Calculated properties

1. tetragonal Ga1 Ir2 Si1 Sr1 (P4/nmm, #129): r2SCAN formation energy -0.8 eV/atom